We ran r2SCAN on the (10-11) surface of FeNi6 (space group R-3) (8.2 Å film) and found that its surface energy γ is 2.63 J/m².
We ran PBEsol on the (110) surface plane of rutile MoO2 (space group P4_2/mnm) (13.9 Å film) and found that its surface energy γ is 1.44 J/m².
We ran PBEsol on the (11-20) surface plane of CuRh3 (space group P-6m2) (5.3 Å film) and found that its surface energy γ is 2.67 J/m².
When the (110) surface plane of C3Hf3N2Nb2 (space group I4/mmm) (9.0 Å film) is calculated with HSE06 (remark: doubtful: it includes the strain energy of another functional's geometry), the surface energy γ is 1.56 J/m².
We ran LDA on the (100) surface plane of CdHK2Sb (space group P2_1/m) (14.1 Å film) and found that its surface energy γ is 0.25 J/m².
When the (11-20) surface plane of F6RuTl (space group R-3m) (15.5 Å film) is calculated with r2SCAN, the surface energy γ is 0.10 J/m².
When the (010) surface of WP2 (space group C2/m) (6.3 Å film) is calculated with optB88-vdW (remark: doubtful: it includes the strain energy of another functional's geometry), the surface energy γ is 1.96 J/m².
When the (11-20) surface plane of AuBaGe (space group P-6m2) (4.4 Å film) is calculated with r²SCAN+SOC (remark: doubtful: it includes the strain energy of another functional's geometry), the surface energy γ is 0.72 J/m².
We ran HSE06 on the (110) surface plane of MoSi4Ti (space group C2/m) (10.1 Å film) (remark: doubtful: it includes the strain energy of another functional's geometry) and found that its surface energy γ is 1.55 J/m².
When the (10-10) surface of BaRh2In (space group P63/mmc) (4.0 Å film) is calculated with HISS (remark: doubtful: it includes the strain energy of another functional's geometry), the surface energy γ is 1.17 J/m².
We ran HSE06 on the (110) surface of SrAu2Ge2 (space group P4/nmm) (6.7 Å film) (remark: doubtful: it includes the strain energy of another functional's geometry) and found that its surface energy γ is 0.83 J/m².
When the (010) surface of orthorhombic CoSe2 (space group Pnnm) (11.4 Å film) is calculated with PBEsol, the surface energy γ is 0.52 J/m².
When the (110) surface plane of InNiPdY (space group F-43m) (7.0 Å film) is calculated with r2SCAN, the surface energy γ is 1.14 J/m².
We ran SevenNet-l3i5 (machine-learned potential) on the (111) surface of L12 Fe3Ni (space group Pm-3m) (8.0 Å film) and found that its surface energy γ is 1.46 J/m².
When the (100) surface plane of Ca4InZn3 (space group I4/mmm) (5.2 Å film) is calculated with N12 (remark: doubtful: it includes the strain energy of another functional's geometry), the surface energy γ is 0.73 J/m².
When the (110) surface of Rh3Pd (space group P4/mmm) (5.7 Å film) is calculated with HISS (remark: doubtful: it includes the strain energy of another functional's geometry), the surface energy γ is 2.29 J/m².
We ran HSE06 on the (110) surface plane of MoRh4Zr5 (space group P4/mmm) (7.0 Å film) (remark: doubtful: it includes the strain energy of another functional's geometry) and found that its surface energy γ is 1.80 J/m².
When the (11-20) surface plane of AgPdZr (space group P6_3/mmc) (4.7 Å film) is calculated with EAM (force field), the surface energy γ is 1.36 J/m².
We ran MACE-MPA-0 (machine-learned potential) on the (110) surface plane of MgSn2 (space group C2/m) (6.1 Å film) and found that its surface energy γ is 0.36 J/m².
We ran HISS+SOC on the (100) surface plane of ordered In0.2Al0.8Sb (space group I-4) (14.8 Å film) (remark: doubtful: it includes the strain energy of another functional's geometry) and found that its surface energy γ is 1.09 J/m².
When the (100) surface of ZnVO3 (space group Pnma) (10.2 Å film) is calculated with r²SCAN+D3(BJ), the surface energy γ is 1.17 J/m².
When the (11-20) surface plane of KO2Sc (space group P6_3/mmc) (4.8 Å film) is calculated with LDA (remark: doubtful: it includes the strain energy of another functional's geometry), the surface energy γ is 1.37 J/m².
We ran PBEsol on the (111) surface of WAl (space group Fd-3m) (10.8 Å film) and found that its surface energy γ is 2.29 J/m².
When the (010) surface plane of O2Te (space group Fdd2) (7.9 Å film) is calculated with HSE06, the surface energy γ is 0.43 J/m².
When the (010) surface plane of Al2As3In (space group Cc) (12.3 Å film) is calculated with PBEsol, the surface energy γ is 0.68 J/m².
When the (0001) surface plane of Sn2Ta (space group P6_222) (12.3 Å film) is calculated with HSE06 (remark: doubtful: it includes the strain energy of another functional's geometry), the surface energy γ is 1.41 J/m².
We ran PBEsol on the (110) surface of Ti2RuNi2Al5 (space group P4/mmm) (6.2 Å film) and found that its surface energy γ is 1.96 J/m².
We ran PBEsol on the (11-20) surface of Hf4C2AsS (space group P-6m2) (8.4 Å film) and found that its surface energy γ is 2.46 J/m².
We ran BEEF-vdW on the (110) surface plane of ordered AlP0.5Sb0.5 (space group I-42d) (8.2 Å film) (remark: doubtful: it includes the strain energy of another functional's geometry) and found that its surface energy γ is 0.75 J/m².
We ran optB88-vdW on the (001) surface plane of IrRh2 (space group I4_1/amd) (11.4 Å film) (remark: doubtful: it includes the strain energy of another functional's geometry) and found that its surface energy γ is 3.06 J/m².
We ran PBEsol on the (11-20) surface plane of Ba6Pd2Zn (space group P-31m) (15.7 Å film) and found that its surface energy γ is 0.50 J/m².
We ran optB88-vdW on the (110) surface plane of NbW4 (space group C2/m) (12.7 Å film) (remark: doubtful: it includes the strain energy of another functional's geometry) and found that its surface energy γ is 3.60 J/m².